formula; space group; system; functional; result
B4O8Si; #32; -; r2SCAN; bulk modulus B 148 GPa
BaKNb3O9Sn; #156; -; G0W0 from r²SCAN; "band narrowing at E_F from r2SCAN to G0W0 7 %; occupied band width W_occ (G0W0 starting from r²SCAN) 0.74 eV; G_0W_0(r²SCAN) QP spectral weight Z at the Fermi energy 0.62"
LaZnSi; P-6m2; -; r2SCAN; "modulus of rigidity (G) 63 GPa; tensile modulus 149 GPa"
thallium calcium oxide Tl4Ca3O9; #12; -; r²SCAN+rVV10; "modulus of rigidity (G) 46 GPa; tensile modulus 122 GPa"
calcium gold phosphide Ca2AuP; #225; (111) surface plane; r2SCAN; ionization energy 3.29 eV
hexagonal B2Hf; -; -; r²SCAN+rVV10; net magnetization 0.00 μB per atom
Al2F12MgSi; #148; -; r2SCAN; r2SCAN electronic dielectric constant 1.95
AsSb; #186; -; r²SCAN with the gap of HSE06, with independent particles; "film extinction coefficient at 365 nm 1.48; thin-film refractive index (n) at λ = 365 nm 3.85"